Pt₂GeSi, slab cut parallel to the (100) plane, approximately 8 Å in thickness, {110}-oriented in the parent tetragonal frame, tantalum in place of the outermost germanium
functional: GGA-PBE
mean nearest-neighbour distance: 2.495 Å
separation of the outermost nuclei along the surface normal: 5.117 Å
nearest-neighbour separation between a substitutional atom and the host film: 2.512 Å

C14 VBe₂(101̄0) surface, d_slab = 11.3 Å
functional: GGA-PBEsol
N(E) within ~0.2 eV of EF: 0.632 states/eV per atom

bcc Rb, K substituting for Rb, 1 in 32
functional: GGA-PBEsol
substitutional energy: 0.01 eV

ZrHfCd₂O₆ (R3), V(Cd) (q = 0) defect (site 1 of 2), 30 atoms per supercell, pure elements as reference
functional: SevenNet-l3i5 (machine-learned potential)
ΔEf: 4.15 eV

SnZnCdO₄ (Pmma)
functional: HSE06@PBE
theoretical bandgap: 2.08 eV

C54-titanium disilicide, Sn(Si) defect, 25% Sn-doped, under -3% (010) epitaxial strain
functional: GGA-PBEsol
N(E) within ~0.4 eV of EF: 0.393 states/eV per atom

CsNC(010) surface (Amm2), d_slab = 14.4 Å
functional: GGA-PBEsol
valence band maximum below the vacuum level: 5.70 eV

MnCoLuSi₂(100) surface (I4̄m2), d_slab = 7.7 Å
functional: GGA-PBE
N(E) within ~0.2 eV of EF: 0.885 states/eV per atom
spin polarization near the Fermi level: -15.31 %
largest local spin magnetic moment μ_spin: 2.953 μ_B

ZnMg₃O₄ (C2/m), N(O) defect (next to 5 Mg and 1 Zn), with 6.25% nitrogen
functional: GGA-PBE
a-axis length: 10.07 Å
b-axis lattice constant: 3.038 Å
cell length c: 5.206 Å
mean distance between the dopant and its 6 nearest neighbours: 2.141 Å
relative change in volume per atom: 0.636 %

niobium diselenide (P6₃/mmc), atomically thin sheet, 1 layer thick
functional: PET-OMAD-S (machine-learned potential)
remark: doubtful: it includes the strain energy of another functional's geometry
formation enthalpy: -0.86 eV per atom

body-centered cubic niobium(001) surface, d_slab = 21.5 Å
functional: r²SCAN
remark: doubtful: it includes the strain energy of another functional's geometry
specific surface energy: 2.40 J m⁻²
experiment: Nb (Im-3m): mean surface energy = 2.1 J/m² (high temperature, printed temperature unit doubtful)

In₂TlI₃, atomically thin sheet
functional: HSE06
valence band maximum below the vacuum level: 5.29 eV

Zr₂Hf₂CN₃ (Cmmm)
functional: GGA-PBE
formation enthalpy: -1.60 eV per atom

TaSnTe4 (P2/m)
functional: vdW-DF-cx
remark: doubtful: it includes the strain energy of another functional's geometry
formation enthalpy: -0.20 eV per atom

MoNbSe₄ (Cm), atomically thin sheet, number of layers: 2
functional: LDA
WF: 5.80 eV

Sn₂Zn₂AsP₃ (C2)
functional: GGA-PBEsol
directionally averaged hole effective mass (harmonic mean): 0.143 mₑ
maximum phonon frequency at Γ (simulation cell): 339.4 cm^-1
mixing energy relative to ZnSnAs₂ and ZnSnP₂ in the I4̄2d structure: 2.387 meV/atom